r2SCAN predicts that ScNbBi (Fmmm) has a density of states within about 0.4 eV of the Fermi level of 0.702 states/eV per atom.
PBEsol gives V$_3$P (I$\bar{4}$) (remark: without LO-TO splitting) a highest zone-center phonon of 461 cm-1.
TASK predicts that silver tricyanomethanide (Ima2) has a calculated widest gap near the Fermi level of 4.163 eV and a calculated gap between filled and empty levels of 4.163 eV.
r2SCAN gives a neutral missing As atom in CaYNi$_2$As$_2$ (P$\bar{3}$m1) (24-atom cell, from the pure elements) a formation energy of 4.46 eV.
MACE-MPA-0 (machine-learned potential) gives Sc2PdAu (P4/mmm) a shear modulus (Hill average) of 33.60 GPa, a Young's modulus (Hill average) of 89.27 GPa, an elastic constant C11 of 124.0 GPa, an elastic constant C12 of 69.31 GPa, an elastic constant C13 of 70.35 GPa and an elastic constant C33 of 113.9 GPa.
r2SCAN-L predicts that CaMgCu (P21/c) (remark: doubtful: it includes the strain energy of another functional's geometry) has a formation energy of -0.13 eV/atom.
r2SCAN+D3(BJ)-ATM predicts that a neutral Si self-interstitial in Ca$_2$TiPt$_3$Si$_4$ (P$\bar{4}$m2) (30-atom cell, from the pure elements) has a formation energy of 1.83 eV.
HSEsol gives the Fe$_2$Pd$_7$ (0 0 1) surface (Fmmm) (11.6 Å film) (remark: doubtful: it includes the strain energy of another functional's geometry) a surface energy of 1.90 J/m2.
PBEsol gives the neutral C interstitial in MnHfAs$_2$ (P$\bar{3}$m1) (32-atom cell) (remark: doubtful) a net spin moment of the cell of 23.86 μB.
HSE12+SOC predicts that a neutral Te-on-Pb antisite defect (site 3 of 7) in Pb$_7$S$_3$Se$_3$Te (Cm) (42-atom cell) has a calculated widest gap near the Fermi level of 0.489 eV and a calculated gap between filled and empty levels of 0.489 eV.
r2SCAN predicts that Hg-site Nb in stannite-type Cu$_2$HgGeS$_4$ (1 in 5) has a calculated gap between filled and empty levels of 0.093 eV.
rev-vdW-DF2 predicts that I substituting for S (site 1 of 3) in Sn2S3Se (P3m1) (1 in 12) has a calculated widest gap near the Fermi level of 0.432 eV and a calculated gap between filled and empty levels of 0.000 eV.